- Na3Li3Sc2F12 (Ia-3d): r²SCAN ε_inf 2.00, frequency of the lowest-lying optical mode 65 cm^-1, top of the phonon spectrum at Γ with the LO–TO correction applied 633 cm^-1, frequency of Na vibrating in phase with its periodic images 173 cm^-1
- AgI (Fm-3m): r²SCAN, of the electrons alone, at long wavelengths Δn 0.000, refraction index 2.570 [experiment: AgI (iodyrite, P63mc): size of the birefringence 0.01 (single crystal, at 589 nm); AgI (phase not stated): refractive index 2.21 (at 589 nm)]
- ZrGeTe3Se (Cmc21): r²SCAN+rVV10, averaged at 300 K average effective mass of holes 0.62 m_e
- NaMnCrBr6 (P312): r²SCAN+U+rVV10 formation energy -1.15 eV atom⁻¹
- Li2HfN2 (P-3m1), temperature: 300, carriers: holes, doping: 19: r²SCAN ε_∞ (AMSET input) 6.4, static permittivity entered in the AMSET transport calculation 32.4, effective polar phonon frequency in energy units 72 meV, P-wave modulus M as provided to AMSET 317 GPa
- ScHfAl3C4 (P63mc): r²SCAN, at 300 K with vibrations r2SCAN volume at 300 K including vibrational effects 11.95 Å3/atom
- Th6SiP7 (R3): r²SCAN bandwidth of hyperbolic dispersion 0.00 eV, CIELAB chroma C*_ab 4, L* value 72, a* (CIE 1976 L*a*b*) 2, color coordinate b* -4, lowest of the three principal plasma energies 1.72 eV
- YScIr2 (P4/mmm): linear response in PBEsol electron-phonon coupling parameter λ_el-ph 0.08
- Os2AlSi (Fm-3m): GGA-PBEsol resistivity ρ at 300 K 9.0 micro-ohm cm
- Ca(OCN)2 (C2/m): r²SCAN, of the electrons alone Δn 0.309, refraction index 1.622
- Na3SeF (Pm-3m): r²SCAN, of the electrons alone, at long wavelengths refraction index 1.825, Δn 0.000
- CaICl (P213): the Bethe-Salpeter equation (on r²SCAN's bands) S_1 exciton binding energy (BSE) 1.062 eV, first bright exciton energy above S_1 0.000 meV, E(first non-dark singlet) − E(S_1) 0.000 meV, first bright exciton's total oscillator strength 1.59 per nm³, oscillator strength of the first bright exciton along its strongest polarization direction 1.6 per nm³, exciton singlet–triplet splitting 100.6 meV